Relaxed structures from a DFT study of these cases:
- an O vacancy with added 2 H near the interface of amorphous Al2O3 on amorphous SiO2
- an O vacancy near the interface of amorphous Al2O3 on amorphous SiO2

They can include metastable forms and reference structures, such as a clean host or a free molecule. Learned potentials proposed many of the starting structures, and made any amorphous part.

A periodic cell (Al52H2O147Si35, charge +2), relaxed in r2SCAN:
236
Lattice="11 0 0 0 11 0 0 0 24.3453" pbc="T T T"
Al 2.516 8.345 0.047
Al 5.42 0.958 0.133
Al 2.622 2.93 0.157
O 3.001 6.288 0.184
Si 7.281 7.37 0.172
O 4.326 8.612 0.296
Si 9.079 5.127 0.404
O 1.212 1.945 0.462
O 4.154 2.133 0.539
Al 6.168 4.748 0.516
O 2.542 10.194 0.693
Al 1.087 0.189 0.788
Al 10.688 2.811 0.895
O 7.825 4.31 1.122
O 6.249 6.481 1.127
O 9.561 1.591 1.216
Al 10.002 7.723 1.19
O 8.25 8.288 1.159
O 5.228 0.154 1.74
O 9.688 6.013 1.679
O 2.025 7.911 1.713
Al 4.062 9.829 1.665
O 2.779 3.772 1.807
Al 2.56 6.235 1.925
O 5.598 4.037 2.011
Al 4.297 2.936 2.181
O 0.116 3.611 2.437
O 10.692 8.498 2.548
Al 8.607 1.252 2.561
O 0.791 10.863 2.554
O 5.887 8.507 2.71
Al 7.535 9.088 2.688
Al 5.59 6.787 2.829
Al 1.427 9.16 2.847
O 7.603 10.822 2.762
Al 7.253 4.056 2.94
Al 10.404 5.124 3.053
Al 6.009 0.822 3.228
O 7.188 2.232 3.157
O 1.449 5.583 3.194
O 3.874 6.434 3.158
O 3.207 9.771 3.222
Al 1.694 3.722 3.275
O 4.5 1.976 3.649
O 8.855 4.33 3.714
O 6.465 5.548 3.848
O 8.541 8.375 3.943
Al 0.425 0.847 3.956
O 9.71 1.336 3.968
O 1.703 2.061 4.059
Al 10.33 7.975 4.258
O 10.245 6.242 4.389
O 3.011 4.089 4.514
O 1.065 8.567 4.518
O 5.589 10.764 4.617
Al 3.023 5.84 4.693
Al 3.92 10.198 4.749
Al 3.273 2.317 5.03
Al 9.385 2.377 5.359
O 10.751 3.473 5.439
Al 9.233 5.098 5.393
O 6.268 7.758 5.489
O 0.314 10.863 5.512
Al 6.328 5.88 5.606
Al 8.004 8.183 5.608
O 3.083 0.49 5.662
O 3.599 8.687 5.667
O 4.425 6.086 5.934
Al 1.905 8.316 5.997
O 8.268 3.574 6.056
O 8.072 6.353 6.065
O 1.939 6.57 6.128
O 9.871 8.35 6.149
O 7.973 9.975 6.073
Al 6.469 10.874 6.146
Al 9.697 10.395 6.411
Al 1.653 0.161 6.628
Al 4.977 8.021 6.57
O 9.495 1.21 6.676
O 6.467 1.456 6.757
O 3.497 2.967 6.753
O 5.954 4.481 6.807
O 10.289 5.481 6.863
Al 6.961 3.052 7.086
Al 10.945 3.91 7.099
O 5.409 9.752 7.089
Al 4.229 4.628 7.221
O 1.82 9.499 7.433
Al 9.698 6.966 7.57
O 1.202 1.481 7.703
O 1.52 4.27 7.724
Al 1.691 6.008 7.824
O 5.776 7.272 8.231
O 9.951 10.45 8.2
Al 10.406 1.283 8.3
Al 2.443 2.83 8.288
O 10.017 3.078 8.375
O 3.431 6.051 8.393
O 8.483 8.118 8.41
O 0.366 7.096 8.454
H 4.976 6.812 8.582
O 8.53 5.651 8.748
Al 5.371 10.221 8.729
O 7.147 3.292 8.912
O 4.066 3.776 9.006
Al 7.385 6.9 9.066
Al 2.29 9.466 9.158
Al 8.671 9.701 9.18
Al 8.809 4.001 9.287
O 7.003 10.356 9.345
O 4.931 0.8 9.448
O 4.035 9.434 9.584
Al 5.648 3.628 9.827
O 2.158 0.027 9.889
O 1.772 2.788 9.968
O 10.643 1.065 10.168
Al 3.518 5.34 10.167
O 1.608 5.529 10.173
Al 0.518 6.951 10.222
O 1.777 8.273 10.417
Al 6.477 0.82 10.47
O 5.462 5.271 10.465
Al 3.848 0.034 10.706
Al 1.333 1.321 10.845
O 8.095 1.331 10.822
O 9.229 9.948 10.799
O 9.554 4.097 10.857
O 7.335 7.129 10.852
O 10.03 7.354 10.946
Si 9.426 0.489 11.167
O 5.693 2.484 11.165
O 3.943 6.952 11.185
Al 1.306 4.017 11.277
Al 5.713 6.645 11.603
O 3.118 4.222 11.715
Si 2.802 7.992 11.727
O 5.467 10.891 11.726
Si 8.749 7.245 11.886
O 2.848 0.832 11.99
O 0.751 2.429 12.222
H 3.382 9.256 12.187
O 7.38 3.975 12.313
Si 8.96 4.341 12.339
O 0.625 5.059 12.53
O 9.905 0.752 12.687
Si 6.196 2.986 12.665
O 8.876 5.892 12.745
O 1.864 7.35 12.831
O 8.361 8.358 12.97
O 5.891 7.458 13.097
Si 5.776 0.152 13.345
Si 10.562 2.095 13.343
Si 3.478 4.004 13.317
O 6.526 1.605 13.439
O 9.587 3.361 13.434
O 5.098 3.948 13.376
Si 2.981 1.002 13.63
Si 1.378 5.972 13.604
O 2.966 2.591 13.917
Si 6.997 8.363 13.877
O 6.595 9.943 13.95
O 4.357 0.3 14.072
O 2.755 5.214 14.107
O 1.821 0.191 14.373
O 0.396 6.447 14.75
O 10.94 1.79 14.867
O 7.232 7.842 15.365
Si 0.856 0.673 15.608
O 0.041 10.446 16.209
Si 10.849 6.56 16.263
O 9.662 5.488 16.501
O 10.261 8.04 16.537
O 1.746 1.342 16.748
Si 6.874 7.908 16.951
O 5.371 7.338 17.139
O 1.093 6.27 17.229
Si 10.616 9.384 17.363
O 7.048 9.482 17.408
O 1.665 3.74 17.646
O 8.141 1.222 17.717
O 7.737 6.789 17.731
Si 8.772 5.557 17.866
O 3.165 8.305 17.87
O 8.13 4.058 18.048
Si 1.83 2.212 18.102
Si 1.848 5.24 18.207
O 3.409 5.681 18.159
Si 4.202 7.105 18.212
O 9.399 9.981 18.217
Si 7.933 10.632 18.207
O 0.728 9.047 18.463
Si 7.989 2.565 18.695
O 3.275 1.991 18.801
Si 2.234 9.002 18.985
O 9.754 6.066 19.052
O 0.719 1.692 19.189
O 2.717 10.501 19.22
O 6.513 2.337 19.346
O 1.152 5.26 19.68
O 7.257 10.806 19.675
O 4.741 7.23 19.753
Si 3.335 0.806 19.912
O 9.056 2.497 19.935
O 4.821 0.502 20.346
Si 6.332 1.007 20.274
Si 10.73 5.76 20.308
O 2.399 8.121 20.337
Si 0.784 1.372 20.801
Si 3.744 7.511 21.01
O 2.368 1.218 21.163
O 9.835 4.738 21.177
O 10.975 0.069 21.288
Si 9.623 3.171 21.309
O 0.081 6.909 21.351
O 0.098 2.577 21.623
O 6.685 1.378 21.776
O 3.473 6.194 21.9
O 4.437 8.614 21.971
O 9.972 8.967 22.29
O 8.614 2.893 22.545
Si 0.128 7.872 22.629
Si 10.185 10.527 22.613
O 8.768 0.266 22.838
Si 7.794 1.544 22.922
O 1.633 8.381 22.932
O 2.618 4.043 23.23
Si 3.56 5.34 23.265
Si 5.178 9.095 23.29
O 6.594 8.301 23.437
O 5.256 10.666 23.378
O 5.094 4.883 23.562
O 8.186 6.183 23.846
O 10.992 10.574 23.998
O 10.683 7.245 24.059
O 10.222 4.168 24.249
O 6.948 1.736 24.29

A periodic cell (Al52H2O147Si35, charge +1, net moment 1 μB), relaxed in r2SCAN:
236
Lattice="11 0 0 0 11 0 0 0 24.3453" pbc="T T T"
Al 2.421 8.445 0.02
Al 5.392 1.028 0.084
Al 2.529 2.93 0.115
O 2.917 6.359 0.189
Si 7.189 7.447 0.217
O 4.221 8.747 0.279
O 1.076 1.974 0.351
Si 8.959 5.192 0.417
O 4.108 2.185 0.465
Al 6.046 4.836 0.551
O 2.398 10.323 0.574
Al 0.886 0.235 0.739
Al 10.565 2.847 0.843
O 7.703 4.373 1.12
O 9.502 1.563 1.176
O 6.138 6.559 1.151
Al 9.925 7.773 1.22
O 8.175 8.346 1.197
Al 3.869 10.032 1.566
O 5.165 0.22 1.688
O 9.574 6.068 1.678
O 1.952 8.038 1.691
O 2.668 3.709 1.757
Al 2.438 6.351 1.919
O 5.481 4.111 2.033
Al 4.21 2.961 2.141
O 10.966 3.584 2.409
Al 8.542 1.298 2.546
O 0.653 10.893 2.506
O 10.614 8.522 2.59
O 7.535 10.868 2.749
O 5.865 8.511 2.836
Al 7.479 9.127 2.758
Al 5.492 6.825 2.882
Al 1.325 9.222 2.875
Al 7.165 4.122 2.966
Al 10.35 5.17 3.017
O 1.255 5.582 2.981
O 7.115 2.291 3.094
O 3.1 9.926 3.144
Al 5.952 0.878 3.198
Al 1.573 3.73 3.192
O 3.751 6.47 3.164
O 4.433 2.011 3.607
O 8.781 4.397 3.703
Al 0.338 0.891 3.922
O 6.379 5.602 3.892
O 9.624 1.387 3.961
O 1.642 2.061 3.963
O 8.482 8.431 4.016
Al 10.28 8.008 4.317
O 2.851 4.112 4.43
O 10.2 6.276 4.372
O 1.032 8.603 4.542
O 5.557 10.838 4.599
Al 3.052 5.819 4.743
Al 3.878 10.288 4.665
Al 3.184 2.364 4.978
Al 9.387 2.401 5.392
O 10.791 3.435 5.441
Al 9.162 5.167 5.376
O 3.618 8.763 5.511
O 0.248 10.919 5.474
O 3.026 0.555 5.599
Al 6.252 5.947 5.685
O 6.159 7.801 5.715
Al 7.918 8.213 5.68
O 4.397 5.893 5.894
O 8.014 6.391 6.044
Al 1.972 8.358 5.989
O 8.297 3.625 6.062
O 1.96 6.595 6.083
O 7.924 10.015 6.12
Al 6.438 10.967 6.135
O 9.836 8.377 6.18
Al 9.663 10.423 6.424
Al 1.612 0.199 6.582
O 9.461 1.235 6.707
O 6.481 1.563 6.683
O 3.485 3.01 6.702
Al 4.831 8.245 6.744
O 10.267 5.516 6.805
O 6.029 4.556 6.951
Al 7.017 3.11 7.123
Al 10.951 3.963 7.08
O 5.367 9.94 7.138
Al 4.284 4.598 7.257
O 1.795 9.579 7.371
Al 9.782 6.997 7.588
O 1.203 1.516 7.676
O 1.52 4.312 7.729
Al 1.81 6.043 7.796
O 9.988 10.475 8.198
Al 10.435 1.306 8.299
Al 2.447 2.849 8.256
O 10.061 3.103 8.382
O 3.508 5.928 8.417
O 5.901 7.365 8.437
O 0.44 7.061 8.456
O 8.593 8.107 8.483
H 5.093 6.907 8.739
O 8.605 5.633 8.764
Al 5.501 10.226 8.81
O 7.219 3.241 8.956
O 4.122 3.67 9.02
Al 2.512 9.401 9.047
Al 7.49 6.889 9.135
Al 8.775 9.696 9.216
Al 8.858 3.994 9.319
O 7.13 10.372 9.392
O 5.07 0.825 9.502
O 4.207 9.456 9.735
Al 5.695 3.558 9.845
O 2.289 10.997 9.819
O 1.811 2.778 9.948
O 10.716 1.042 10.166
Al 3.584 5.285 10.184
O 1.679 5.515 10.245
Al 0.62 6.957 10.226
O 1.897 8.268 10.381
Al 6.59 0.823 10.539
O 5.517 5.195 10.507
Al 3.946 0.031 10.708
Al 1.426 1.274 10.784
O 9.345 9.914 10.833
O 8.204 1.309 10.923
O 9.561 4.073 10.903
O 7.452 7.039 10.93
O 10.14 7.319 11.003
Si 9.537 0.453 11.202
O 5.813 2.476 11.235
O 4.025 6.904 11.195
Al 1.373 3.981 11.288
Al 5.789 6.589 11.616
O 3.185 4.157 11.738
Si 2.882 7.958 11.708
O 5.57 10.893 11.775
Si 8.858 7.198 11.946
O 2.92 0.796 11.978
O 0.834 2.381 12.195
H 3.452 9.189 12.255
Si 9.023 4.316 12.4
O 7.43 4.014 12.465
O 0.688 4.958 12.594
O 10.042 0.685 12.72
Si 6.27 2.975 12.742
O 9.021 5.864 12.831
O 1.904 7.283 12.774
O 8.435 8.317 13.022
O 5.952 7.43 13.106
Si 10.669 2.061 13.332
Si 3.524 3.956 13.34
Si 5.855 0.139 13.387
O 9.652 3.288 13.447
O 5.136 3.895 13.448
O 6.602 1.591 13.52
Si 3.04 0.958 13.617
Si 1.446 5.933 13.601
O 2.994 2.542 13.933
Si 7.05 8.331 13.894
O 6.659 9.915 13.995
O 4.419 0.28 14.09
O 2.823 5.185 14.125
O 1.88 0.118 14.34
O 0.494 6.445 14.767
O 0.069 1.8 14.864
O 7.243 7.802 15.393
Si 0.936 0.634 15.571
O 0.043 10.463 16.18
Si 10.915 6.538 16.264
O 9.695 5.497 16.484
O 10.357 8.026 16.556
O 1.874 1.263 16.704
Si 6.876 7.857 16.973
O 5.388 7.244 17.18
O 1.115 6.185 17.264
Si 10.645 9.405 17.344
O 7.024 9.434 17.44
O 8.148 1.179 17.671
O 1.603 3.641 17.679
O 7.773 6.763 17.754
O 3.101 8.113 17.803
Si 8.814 5.534 17.854
O 8.181 4.025 17.999
Si 1.835 2.105 18.075
Si 1.847 5.138 18.237
O 3.426 5.537 18.189
Si 4.19 6.982 18.215
O 9.393 9.942 18.187
Si 7.928 10.601 18.195
O 0.779 9.177 18.451
Si 8.013 2.533 18.637
O 3.247 1.964 18.855
Si 2.293 8.967 18.899
O 3.01 10.391 19.011
O 0.709 1.446 19.07
O 9.785 6.013 19.063
O 6.52 2.336 19.26
O 1.162 5.188 19.712
O 7.258 10.821 19.664
O 4.687 7.192 19.76
Si 3.368 0.697 19.865
O 9.07 2.437 19.884
Si 6.349 1.048 20.246
Si 10.734 5.677 20.336
O 2.375 8.167 20.307
O 4.843 0.555 20.403
Si 0.744 1.222 20.7
Si 3.696 7.535 21.011
O 2.291 0.883 21.077
Si 9.714 3.065 21.248
O 9.802 4.65 21.17
O 10.738 0.109 21.271
O 0.259 2.59 21.395
O 0.088 6.791 21.413
O 6.737 1.521 21.71
O 3.389 6.237 21.91
O 4.405 8.646 21.951
O 9.927 8.886 22.181
O 8.883 2.616 22.557
Si 0.089 7.841 22.625
Si 10.022 10.438 22.578
O 8.539 0.027 22.841
Si 7.803 1.461 22.905
O 1.581 8.403 22.883
O 2.528 4.094 23.227
Si 3.466 5.393 23.283
Si 5.109 9.176 23.278
O 5.201 10.75 23.309
O 6.514 8.383 23.479
O 5.002 4.944 23.572
O 8.087 6.268 23.863
O 10.834 10.521 23.957
O 10.641 7.317 24.093
O 6.942 1.756 24.241
O 10.083 4.229 24.234

A periodic cell (Al52H2O147Si35, charge +1, net moment 1 μB), relaxed in r2SCAN:
236
Lattice="11 0 0 0 11 0 0 0 24.3453" pbc="T T T"
Al 2.395 8.387 0.024
Al 5.359 0.989 0.122
Al 2.511 2.9 0.127
O 2.885 6.331 0.177
Si 7.135 7.401 0.228
O 4.201 8.688 0.35
O 1.06 1.942 0.365
Si 8.916 5.142 0.401
O 4.081 2.148 0.505
Al 6.018 4.797 0.57
O 2.384 10.276 0.591
Al 0.885 0.203 0.746
Al 10.531 2.799 0.837
O 7.671 4.335 1.138
O 9.458 1.526 1.178
O 6.082 6.527 1.166
Al 9.859 7.752 1.204
O 8.099 8.297 1.229
O 9.558 6.029 1.641
Al 3.841 9.996 1.595
O 5.145 0.177 1.73
O 1.872 7.976 1.68
O 2.652 3.706 1.756
Al 2.398 6.295 1.911
O 5.454 4.097 2.07
Al 4.184 2.942 2.169
O 10.933 3.536 2.397
O 0.625 10.851 2.498
Al 8.518 1.253 2.559
O 10.522 8.518 2.579
Al 7.423 9.08 2.808
Al 1.265 9.178 2.847
O 7.504 10.823 2.774
Al 5.453 6.759 2.897
Al 7.149 4.093 2.986
Al 10.335 5.14 2.984
O 1.213 5.53 2.964
O 5.816 8.447 2.956
O 7.099 2.258 3.102
Al 5.937 0.85 3.243
Al 1.534 3.671 3.182
O 3.707 6.419 3.158
O 3.076 9.854 3.171
O 4.426 1.982 3.625
O 8.776 4.364 3.696
Al 0.328 0.863 3.907
O 1.667 1.982 3.888
O 6.384 5.599 3.927
O 9.605 1.339 3.968
O 8.396 8.376 4.076
O 10.174 6.258 4.324
Al 10.203 7.987 4.304
O 2.778 4.051 4.431
O 0.976 8.553 4.494
Al 3.038 5.743 4.735
Al 3.873 10.274 4.669
O 5.558 10.824 4.67
Al 3.166 2.325 4.979
Al 9.138 5.179 5.338
Al 9.415 2.356 5.406
O 10.895 3.276 5.431
O 0.254 10.89 5.454
O 3.009 0.522 5.601
O 3.562 8.794 5.616
Al 6.226 5.922 5.748
O 4.403 5.699 5.808
Al 7.888 8.203 5.778
Al 1.873 8.323 5.938
O 8.018 6.38 6.024
O 8.389 3.637 6.075
O 1.99 6.579 6.081
O 7.982 10.023 6.109
Al 6.513 0.022 6.203
O 6.11 7.709 6.151
O 9.854 8.335 6.176
Al 9.705 10.406 6.431
Al 1.602 0.15 6.572
O 6.557 1.651 6.634
O 9.491 1.213 6.742
O 3.516 2.951 6.697
O 10.323 5.466 6.721
Al 4.733 8.498 6.879
Al 10.982 3.905 7.031
O 6.095 4.585 7.032
Al 7.114 3.159 7.155
Al 4.326 4.543 7.246
O 5.613 9.971 7.236
O 1.691 9.503 7.34
Al 9.826 6.915 7.572
O 1.279 1.422 7.733
O 1.54 4.223 7.72
Al 1.833 5.942 7.772
O 10.136 10.46 8.187
Al 10.502 1.292 8.32
Al 2.512 2.794 8.266
O 3.525 5.889 8.318
O 10.133 3.085 8.383
O 0.486 6.973 8.439
O 8.785 8.105 8.517
O 4.01 8.756 8.54
O 8.733 5.675 8.746
O 7.357 3.285 8.971
O 4.224 3.633 8.988
Al 2.428 9.367 8.978
Al 5.735 9.599 8.96
Al 8.951 9.692 9.226
Al 8.989 4.031 9.342
O 7.332 10.373 9.336
Al 7.761 6.98 9.384
O 5.082 0.172 9.616
O 6.235 7.907 9.592
Al 5.818 3.655 9.82
O 1.936 2.674 9.98
O 2.479 10.824 9.997
Al 3.698 5.335 10.105
O 10.796 1.017 10.189
O 1.765 5.455 10.21
Al 0.67 6.858 10.209
O 1.879 8.242 10.33
O 5.588 5.291 10.403
Al 6.668 0.649 10.478
Al 1.504 1.202 10.863
O 9.799 4.13 10.891
O 9.506 9.853 10.852
Al 4.035 0.031 10.979
O 8.257 1.211 10.962
O 5.859 2.386 11.086
O 7.778 6.725 11.123
O 4.015 6.943 11.084
Si 9.618 0.399 11.228
Al 5.882 6.964 11.19
O 10.329 7.235 11.179
Al 1.513 3.942 11.296
Si 2.893 7.958 11.622
O 3.319 4.152 11.698
H 3.556 9.259 11.942
O 5.665 10.871 11.894
O 3.04 0.887 12.118
Si 9.055 7.049 12.134
H 0.924 10.332 12.067
O 0.92 2.346 12.23
O 7.578 3.946 12.174
Si 9.158 4.264 12.375
Si 6.406 2.957 12.572
O 0.903 4.944 12.625
O 10.136 0.615 12.746
O 5.978 7.825 12.729
O 2.018 7.381 12.811
O 9.238 5.725 13.035
O 8.573 8.224 13.124
O 5.314 3.878 13.328
Si 3.705 4.026 13.292
O 6.792 1.653 13.449
Si 10.752 2.001 13.351
O 9.688 3.18 13.416
Si 6.035 0.215 13.467
Si 1.63 5.967 13.602
Si 3.21 1.08 13.756
Si 7.077 8.406 13.767
O 3.131 2.671 14.002
O 6.904 10.019 14.036
O 3.068 5.301 14.066
O 4.617 0.427 14.201
O 2.088 0.2 14.485
O 0.657 6.428 14.773
O 0.129 1.748 14.886
O 6.999 7.73 15.223
Si 1.022 0.636 15.642
Si 10.962 6.527 16.217
O 0.195 10.382 16.168
O 9.792 5.426 16.433
O 10.315 7.996 16.439
O 1.823 1.314 16.837
Si 6.85 7.839 16.832
O 5.38 7.292 17.218
O 1.135 6.293 17.287
Si 10.658 9.333 17.282
O 7.083 9.417 17.27
O 7.786 6.718 17.526
O 8.148 1.177 17.606
O 1.722 3.753 17.659
Si 8.827 5.509 17.748
O 8.181 4.005 17.95
O 3.202 8.346 17.916
Si 1.867 2.235 18.148
O 9.419 9.957 18.082
Si 7.942 10.58 18.078
Si 1.859 5.245 18.259
O 3.412 5.704 18.277
Si 4.211 7.126 18.289
O 0.707 8.978 18.437
Si 7.998 2.512 18.595
O 3.297 2.005 18.871
O 9.737 6.061 18.977
Si 2.197 8.996 18.997
O 0.737 1.741 19.221
O 6.509 2.275 19.227
O 2.598 10.515 19.273
O 7.25 10.749 19.544
O 1.102 5.218 19.7
O 4.728 7.28 19.834
Si 3.316 0.784 19.941
O 9.04 2.423 19.858
O 4.816 0.394 20.247
Si 6.318 0.942 20.155
Si 10.661 5.731 20.27
O 2.333 8.095 20.336
Si 0.786 1.399 20.826
Si 3.669 7.512 21.05
O 9.715 4.701 21.07
O 2.373 1.23 21.207
Si 9.565 3.133 21.235
O 10.968 0.095 21.289
O 10.988 6.838 21.364
O 0.054 2.601 21.611
O 6.63 1.33 21.662
O 3.386 6.178 21.901
O 4.292 8.622 22.045
O 9.905 8.964 22.134
O 8.544 2.851 22.451
Si 10.103 10.503 22.543
Si 0.011 7.864 22.596
O 8.681 0.234 22.738
Si 7.713 1.515 22.828
O 1.52 8.355 22.906
O 2.498 4.055 23.232
Si 3.44 5.349 23.284
Si 5.059 9.136 23.336
O 5.133 10.708 23.363
O 6.472 8.348 23.489
O 4.968 4.893 23.595
O 8.012 6.212 23.867
O 10.501 7.329 24.037
O 10.833 10.495 23.969
O 6.882 1.731 24.195
O 10.031 4.166 24.214

A periodic cell (Al52H2O147Si35, charge +1, net moment 1 μB), relaxed in r2SCAN:
236
Lattice="11 0 0 0 11 0 0 0 24.3453" pbc="T T T"
Al 2.394 8.39 0.017
Al 5.357 0.99 0.117
Al 2.51 2.903 0.121
O 2.883 6.334 0.171
Si 7.135 7.404 0.221
O 4.2 8.69 0.344
O 1.059 1.944 0.359
Si 8.916 5.145 0.394
O 4.08 2.151 0.499
Al 6.017 4.8 0.563
O 2.385 10.278 0.584
Al 0.886 0.206 0.739
Al 10.531 2.801 0.83
O 7.67 4.338 1.131
O 9.456 1.53 1.169
O 6.081 6.53 1.16
Al 9.858 7.755 1.198
O 8.098 8.3 1.222
O 9.556 6.032 1.635
Al 3.841 9.997 1.589
O 5.143 0.179 1.725
O 2.651 3.71 1.749
O 1.871 7.979 1.673
Al 2.397 6.298 1.904
O 5.454 4.101 2.063
Al 4.183 2.946 2.162
O 10.932 3.539 2.389
O 0.626 10.854 2.49
Al 8.517 1.256 2.551
O 10.521 8.522 2.573
Al 7.422 9.083 2.801
Al 1.264 9.18 2.841
O 7.503 10.826 2.767
Al 5.453 6.763 2.89
O 5.815 8.451 2.949
Al 7.149 4.097 2.979
Al 10.334 5.142 2.977
O 1.211 5.533 2.956
O 7.098 2.261 3.096
Al 5.936 0.853 3.237
Al 1.533 3.675 3.175
O 3.707 6.423 3.152
O 3.075 9.856 3.164
O 4.426 1.985 3.618
O 8.776 4.365 3.69
Al 0.328 0.867 3.898
O 1.668 1.985 3.879
O 6.385 5.603 3.92
O 9.606 1.343 3.959
O 8.395 8.38 4.07
O 10.173 6.261 4.317
Al 10.201 7.99 4.298
O 2.778 4.055 4.423
O 0.976 8.556 4.487
Al 3.039 5.747 4.729
Al 3.873 10.277 4.662
O 5.557 10.828 4.665
Al 3.167 2.329 4.969
Al 9.137 5.183 5.331
Al 9.416 2.361 5.395
O 10.896 3.28 5.42
O 0.255 10.894 5.445
O 3.01 0.526 5.592
O 3.562 8.798 5.611
Al 6.227 5.927 5.741
O 4.405 5.702 5.802
Al 7.887 8.208 5.772
Al 1.872 8.326 5.932
O 8.018 6.385 6.017
O 8.391 3.64 6.07
O 1.992 6.583 6.075
O 6.109 7.714 6.146
O 7.98 10.027 6.103
Al 6.51 0.025 6.199
O 9.853 8.34 6.168
Al 9.704 10.411 6.42
Al 1.603 0.152 6.563
O 6.555 1.654 6.629
O 9.493 1.218 6.731
O 3.521 2.955 6.685
O 10.323 5.47 6.713
Al 4.731 8.503 6.875
Al 10.983 3.909 7.02
O 6.099 4.59 7.025
Al 7.116 3.161 7.149
Al 4.332 4.547 7.239
O 5.611 9.975 7.235
O 1.689 9.507 7.334
Al 9.825 6.918 7.563
O 1.283 1.425 7.724
O 1.542 4.228 7.705
Al 1.835 5.946 7.766
Al 2.516 2.8 8.247
O 10.132 10.464 8.175
Al 10.504 1.293 8.311
O 3.528 5.888 8.312
O 10.138 3.087 8.375
O 0.486 6.978 8.431
O 8.779 8.107 8.505
O 4.004 8.757 8.535
O 8.734 5.679 8.737
O 7.362 3.284 8.965
O 4.232 3.632 8.977
Al 2.421 9.37 8.974
Al 5.732 9.598 8.959
Al 8.948 9.694 9.214
Al 8.991 4.034 9.33
O 7.329 10.375 9.335
Al 7.763 6.982 9.379
O 5.073 0.156 9.629
O 6.234 7.906 9.588
Al 5.823 3.65 9.816
O 1.942 2.693 9.959
O 2.458 10.82 10.005
Al 3.702 5.334 10.098
O 10.807 1.006 10.18
O 1.766 5.462 10.201
Al 0.668 6.863 10.202
O 1.876 8.245 10.329
O 5.588 5.287 10.399
Al 6.668 0.638 10.491
Al 1.512 1.23 10.835
O 9.523 9.834 10.833
O 9.797 4.129 10.88
Al 4.021 0.007 10.99
O 8.266 1.179 10.992
O 5.865 2.377 11.08
O 7.777 6.718 11.117
O 4.016 6.941 11.077
Si 9.639 0.374 11.227
Al 5.883 6.959 11.185
O 10.326 7.221 11.176
Al 1.511 3.955 11.287
Si 2.893 7.953 11.616
O 3.318 4.154 11.69
H 3.561 9.256 11.932
O 5.657 10.867 11.903
O 3.006 0.854 12.124
Si 9.055 7.037 12.133
O 0.928 2.362 12.206
O 7.574 3.941 12.166
Si 9.155 4.251 12.364
Si 6.405 2.95 12.57
O 0.9 4.949 12.619
O 10.217 0.579 12.723
O 5.98 7.82 12.724
O 2.02 7.379 12.806
O 9.235 5.71 13.031
O 8.572 8.213 13.122
Si 10.769 1.987 13.328
O 5.31 3.871 13.322
Si 3.701 4.02 13.284
O 9.68 3.146 13.385
Si 6.033 0.211 13.473
O 6.789 1.65 13.452
Si 1.629 5.968 13.599
Si 3.2 1.068 13.758
Si 7.077 8.401 13.764
O 3.124 2.662 13.987
O 6.905 10.015 14.037
O 3.064 5.294 14.061
O 4.613 0.429 14.203
O 2.09 0.188 14.502
O 0.659 6.43 14.771
O 0.143 1.759 14.868
H 3.964 8.532 14.855
O 7 7.724 15.221
Si 1.014 0.64 15.642
Si 10.961 6.531 16.214
O 0.168 10.398 16.167
O 9.792 5.429 16.429
O 10.313 8.001 16.433
O 1.809 1.317 16.841
Si 6.85 7.838 16.829
O 5.379 7.291 17.214
O 1.132 6.3 17.287
Si 10.651 9.337 17.279
O 7.081 9.416 17.267
O 7.784 6.717 17.525
O 8.15 1.174 17.608
O 1.719 3.759 17.655
Si 8.826 5.509 17.744
O 8.184 4.003 17.945
O 3.206 8.354 17.912
Si 1.861 2.241 18.148
O 9.413 9.948 18.092
Si 7.939 10.577 18.08
Si 1.856 5.25 18.257
O 3.41 5.71 18.274
Si 4.21 7.13 18.286
O 0.71 8.985 18.425
Si 7.998 2.511 18.593
O 3.291 2.011 18.869
O 9.737 6.061 18.973
Si 2.197 9.002 18.991
O 0.732 1.752 19.225
O 6.508 2.276 19.223
O 2.594 10.521 19.273
O 7.242 10.748 19.543
O 1.101 5.221 19.698
O 4.728 7.284 19.83
Si 3.311 0.79 19.94
O 9.037 2.425 19.859
O 4.811 0.4 20.245
Si 6.314 0.945 20.153
Si 10.66 5.734 20.267
O 2.332 8.097 20.328
Si 0.783 1.404 20.828
Si 3.667 7.516 21.044
O 9.715 4.704 21.069
O 2.37 1.236 21.207
Si 9.561 3.136 21.235
O 10.969 0.096 21.286
O 10.986 6.843 21.358
O 0.048 2.601 21.617
O 6.628 1.333 21.659
O 3.384 6.182 21.895
O 4.288 8.626 22.04
O 9.901 8.967 22.131
O 8.536 2.859 22.45
Si 10.102 10.506 22.54
Si 0.009 7.868 22.59
O 8.681 0.241 22.733
Si 7.71 1.519 22.825
O 1.519 8.359 22.9
O 2.497 4.058 23.225
Si 3.438 5.352 23.278
Si 5.058 9.139 23.33
O 5.132 10.71 23.358
O 6.471 8.35 23.481
O 4.967 4.896 23.588
O 8.011 6.215 23.86
O 10.501 7.331 24.031
O 10.831 10.497 23.966
O 6.88 1.733 24.193
O 10.031 4.17 24.208
